{"formula": "non-crystalline SiO2 with 4.1 surface OH groups per square nanometer", "case": "reaction O-H* + HfCl4 → O-HfCl3* + HCl at a full inhibitor layer of butyltrihydroxysilane (bound by Si(nBu)(OH)3 + H* → SiC4H11O2* + H2O; 2.8 per nm²), surface cell area 1.45 nm², p = 10 Pa", "xc": "transition-state theory on r2SCAN+rVV10", "remark": "not checked against measurements; one patch of a glass that a learned potential made; the slab has a lower form; with estimated vibrations", "log10 of the net rate per site in s⁻¹, ignoring competing reactions (150 °C)": -2.5, "log10 of the net rate per site in s⁻¹, ignoring competing reactions (250 °C)": 0.3, "log10 of the net rate per site in s⁻¹, ignoring competing reactions (350 °C)": 2.0}